Computed values

| crystal | space group | case | measured | method | remark | vacuum work function [eV] |
|---|---|---|---|---|---|---|
| Al5 Cu1 Rh4 | P4/mmm | (110) slab, 8.4 Å film | - | PBEsol | - | 4.85 |
| Ru1 Sn2 Y1 | - | (001)-cut slab, about 11 Å thick (on the ordered crystal's own axes), with Ga for the outermost Sn | - | r2SCAN | - | 4.34 |
| Bi2 Hg1 | P-3m1 | (10-10) slab, 7.8 Å film | - | LDA | - | 4.33 |
| Ba2IrPdIn4 | Amm2 | (010) surface, 4.5 Å film | - | PBEsol | - | 2.80 |
| CaPd4Bi2 | P42/mnm | (100) surface, 8.0 Å film | - | r2SCAN | - | 3.55 |
| C40 NbSi2 | - | (0001) slab, 6.6 Å film | NbSi2 (P6222): work function 4.34 eV | PBEsol | - | 4.14 |
| Ag1 Sr5 Zn4 | P4/mmm | (101) slab, 7.5 Å film | - | r2SCAN | - | 3.04 |
| CaCuBi | F-43m | (110) surface, 4.7 Å film | - | optB88-vdW | - | 3.06 |
| Cu1 In2 Pd3 | P4/mmm | (110) slab, 9.2 Å film | - | HSE12s | - | 4.58 |
| Mg4La2PtPd | Amm2 | (010) surface, 8.5 Å film | - | r2SCAN+D3(BJ)+SOC | - | 3.25 |
| PtPd5 | C2/m | (010) surface, 12.4 Å film | - | HSE06 | - | 4.93 |
| Sr1 Tl3 | Pm-3m | (111) slab, 14.1 Å film | - | optB88-vdW | - | 3.56 |
| As2 Mg2 Y1 | P-3m1 | (10-11) slab, 13.1 Å film | - | r2SCAN+D3(BJ)+SOC | - | 2.35 |
| Pd1 Ti1 Zr1 | I4mm | (110) slab, 11.2 Å film | - | PBEsol | - | 3.93 |
| Ni1 P2 Zr2 | P6_3/mmc | (11-20) slab, 3.7 Å film | - | r2SCAN | - | 4.06 |
| Cl1 Zr1 | - | isolated sheet | - | r2SCAN+SOC | - | 4.49 |
| GdPtSi | I41md | (100) surface, 8.2 Å film | - | PBEsol | - | 3.66 |
| Ge1 Pt5 | C2/m | (110) slab, 4.5 Å film | - | HSE06 | - | 5.53 |
| Ni1 Y2 Zn1 | P4/mmm | (110) slab, 12.1 Å film | - | HISS | - | 3.34 |
| Pd5 Sn1 | C2/m | (100) slab, 12.4 Å film | - | rev-vdW-DF2 | - | 4.76 |
| Ni1 Pt1 | I4_1/amd | (001) slab, 3.8 Å film | - | HSE06 | doubtful | 5.23 |
| Ir1 Pd1 Si2 | P2_1/m | (010) slab, 5.3 Å film | - | mBEEF | - | 4.95 |
| Ge1 In2 Pd5 | Pbam | (100) slab, 8.4 Å film | - | PBEsol | - | 4.56 |
| Ge2 La1 Mg1 Pd2 | - | (10-10)-cut slab, about 8 Å thick (on the ordered crystal's own axes), with Pt for the outermost Pd | - | PBEsol | - | 3.74 |